Simulation summary

Sc2Ge2S7 [C2/m]; rSCAN; calculated band gap: 0.8 eV